Calculated properties

formula	space group	method	remark	magnetic moment [μB per atom]
Cu4Mg2V6O21	P1	r²SCAN+U	the magnetic order is undecided	0.06